{"compound": "V6C3N", "space_group": "R3", "method": "PET-MAD-S 1.6 (machine-learned potential)", "atomic volume [Å³ per atom]": 10.0}
{"compound": "lead iron tantalate", "space_group": "P4/mmm, tetragonal", "system": "(110) biaxial strain, ε_∥ = -3.6%, ε_⊥ = 0", "method": "r2SCAN+SOC", "remark": "not the ground state", "computed energy band gap [eV]": 0.00}
{"compound": "CrTe5", "space_group": "Cmmm, orthorhombic", "method": "DFT-LDA", "mean density of states in a window of roughly ±0.2 eV centred on E_F [states/eV per atom]": 0.375, "DOS spin polarization near E_F [%]": 13.23, "maximum spin magnetic moment on a single atom [Bohr magnetons]": 3.640}
{"compound": "PdCrSe4", "space_group": "P2/m", "system": "spins alternating (100) planes", "method": "mBEEF", "magnetization M [μ_B/atom]": 0.00}
{"compound": "L12 Fe3Ga", "system": "ε_[111] = -1.5%, uniaxial", "method": "r2SCAN+rVV10", "computed energy band gap [eV]": 0.00}
{"compound": "W3VMn8", "space_group": "P3m1, trigonal", "system": "+2.4% (0001) biaxial strain", "method": "DFT-LDA", "mean density of states in a window of roughly ±0.4 eV centred on E_F [states/eV per atom]": 1.400}
{"compound": "RhPt7", "space_group": "Fm-3m, cubic", "method": "GGA-PBEsol", "computed energy band gap [eV]": 0.00}
{"compound": "CdFe2O4", "space_group": "Imma", "method": "SevenNet-l3i5 (machine-learned potential)", "K_0 [GPa]": 160}
{"compound": "Fe3PtSi4", "space_group": "R3", "method": "PET-OMat-S (machine-learned potential)", "ΔH_f [eV per atom]": -0.48}
{"compound": "PtIn3", "space_group": "I4/mmm, tetragonal", "method": "r2SCAN meta-GGA", "mass per unit volume [g/cm³]": 10.72, "mean NN distance [angstrom]": 3.087, "unit-cell edge length a [angstrom]": 4.384, "unit cell dimension c [angstrom]": 8.695, "mean distance d_avg of the 12 nearest atoms from the In site [angstrom]": 3.092}
{"compound": "Cd3Hg2Se3TeS", "space_group": "Cm, monoclinic", "method": "PET-OMat-S (machine-learned potential)", "arithmetic mean of the Voigt and Reuss shear moduli [GPa]": 14.23, "Young's modulus E in the Hill approximation [GPa]": 38.36, "Poisson's ratio (Voigt–Reuss–Hill average)": 0.348, "polycrystalline P-wave velocity [km s⁻¹]": 3.152, "transverse acoustic velocity v_T in polycrystalline form [km s⁻¹]": 1.521, "Debye temperature from elastic constants [K]": 162.7}
{"compound": "NaSrHfNbO6", "space_group": "P4/nmm, tetragonal", "method": "r2SCAN meta-GGA", "atomic volume [Å³ per atom]": 13.1}